Calculated properties

With r2SCAN meta-GGA, we obtain for Mg3Hf2ZrN6 in C2/m a splitting of the top two valence bands of 0.00 eV.